Computed values

Within PBEsol, HfWCo2 (P4/mmm, #123) is found to have a formation energy per atom of -0.06 eV atom⁻¹.